Simulation summary

| crystal | case | method | remark | shortest B-Rh distance [Å] | Bader charge of the B solute [e] | expansion normal to the boundary, relative to the clean one [Å] |
|---|---|---|---|---|---|---|
| B at the Σ3 (111)[1-10] symmetric tilt grain boundary (coherent twin) in fcc Rh | interstitial, 3.2 solute atoms per nm² | r²SCAN | the solute's site lies off the boundary plane | 2.02 | 0.31 | 0.17 |